Simulation summary

crystal  theory  shortest bond from adsorbate Si to surface W [Å]  shortest bond from adsorbate H to surface W [Å]  C-H bond length within the adsorbate [Å]  C-Si bond length within the adsorbate [Å]  longest Si-H bond length within the adsorbate [Å]
SiH$_3$CH$_3$ adsorbed on the W (110) facet  rev-vdW-DF2  2.53  1.81  1.10  1.87  1.77